Calculated properties

Tl2SnAs2O6 (P-3m1)
functional: r²SCAN+rVV10
theoretical min. direct gap (incl. SOC): 2.62 eV

K2TlInBr6 (R3, no. 146)
functional: r²SCAN+rVV10
theoretical min. direct gap (incl. SOC): 2.76 eV

TlCdAsCl6 (P312, no. 149)
functional: r²SCAN+rVV10
theoretical min. direct gap (incl. SOC): 3.30 eV

Cs4Bi2O5 (Cm, no. 8)
functional: r²SCAN+rVV10
theoretical min. direct gap (incl. SOC): 3.11 eV

Tl2PoCl6 (P21/c, no. 14)
functional: r²SCAN+rVV10
theoretical min. direct gap (incl. SOC): 2.44 eV

ScNbCo2Sb2 (Pmn21)
functional: r2SCAN
theoretical min. direct gap (incl. SOC): 1.02 eV

SrAgBiCl6 (P-31c, no. 163)
functional: r²SCAN+rVV10
theoretical min. direct gap (incl. SOC): 2.62 eV

Tl2MgGeSe4 (I-42m)
functional: r²SCAN+rVV10
theoretical min. direct gap (incl. SOC): 0.63 eV

Sb2O3(TeO3)2 (P21/c, no. 14)
functional: r2SCAN
theoretical min. direct gap (incl. SOC): 3.28 eV

full-Heusler Li2TlBi
functional: r2SCAN
theoretical min. direct gap (incl. SOC): 0.25 eV

CsAuTiSe3 (C2/m, no. 12)
functional: r²SCAN+rVV10
theoretical min. direct gap (incl. SOC): 0.80 eV

Cs2Na3I5 (C2/m, no. 12)
functional: r²SCAN+rVV10
theoretical min. direct gap (incl. SOC): 3.89 eV

BaMg2Sb2 (I4/mmm, no. 139)
functional: r²SCAN+rVV10
theoretical min. direct gap (incl. SOC): 0.83 eV

Na2BaSnO4 (I-42m, no. 121)
functional: r2SCAN
theoretical min. direct gap (incl. SOC): 3.22 eV

TlLuGeS3 (P21/m, no. 11)
functional: r²SCAN+rVV10
theoretical min. direct gap (incl. SOC): 1.48 eV

CsRb2Pb2Br7 (C2/m)
functional: r²SCAN+rVV10
theoretical min. direct gap (incl. SOC): 1.36 eV

Na8Sb2Se (Immm, no. 71)
functional: r²SCAN+rVV10
theoretical min. direct gap (incl. SOC): 0.79 eV

NaTl5Cl6 (C2/m, no. 12)
functional: r²SCAN+rVV10
theoretical min. direct gap (incl. SOC): 2.64 eV

RbCuI2Br6 (P-1, no. 2)
functional: r²SCAN+rVV10
theoretical min. direct gap (incl. SOC): 0.31 eV

Cs2Cu2ThSe4 (C2/m)
functional: r²SCAN+rVV10
theoretical min. direct gap (incl. SOC): 1.01 eV

C15H13HgNOS2 (Cc)
functional: r²SCAN+rVV10
theoretical min. direct gap (incl. SOC): 2.05 eV

Hf2ON2 (P1, no. 1)
functional: r2SCAN
theoretical min. direct gap (incl. SOC): 2.47 eV

Ba3ZnTiWO9 (P63mc)
functional: r2SCAN
theoretical min. direct gap (incl. SOC): 3.28 eV

K2AuP (Cmcm)
functional: r²SCAN+rVV10
theoretical min. direct gap (incl. SOC): 1.01 eV